DFT results

Task: estimate the DFT (r2SCAN) result for δ-FeAl₃Si₂ (Pbcn).
Answer: plasma energy 2.7 eV, root mean square Fermi speed 0.37 ×10⁶ m/s, coupling weighted logarithmic mean phonon energy 26 meV, coupling weighted root mean square phonon energy 30 meV, lambda times mean square phonon energy 470 meV² and phonon energy below which half of lambda lies 26 meV

Task: estimate the r²SCAN + SOC result for positive charge carriers (holes) in tetragonal BiOI.
Answer: highest power factor over relaxation time (300 K) 35 ×10¹⁰ W/(m K² s), highest power factor over relaxation time (600 K) 67 ×10¹⁰ W/(m K² s) and highest power factor over relaxation time (900 K) 82 ×10¹⁰ W/(m K² s)

Task: estimate the r²SCAN + SOC result for free carriers (electrons) in YCo(CN)₆ (P6₃/mmc).
Answer: Seebeck coefficient at 900 K (doping 1e+18 per cm³) -781 μV/K, Seebeck coefficient at 900 K (doping 1e+19 per cm³) -582 μV/K, Seebeck coefficient at 900 K (doping 1e+20 per cm³) -386 μV/K and Seebeck coefficient at 900 K (doping 1e+21 per cm³) -204 μV/K

Task: estimate the DFT (r2SCAN) result for SrMg2P2 (P-3m1).
Answer: rms displacement along one axis at 0 K (Sr) 0.043 Å, rms displacement along one axis at 0 K (Mg) 0.057 Å and rms displacement along one axis at 0 K (P) 0.050 Å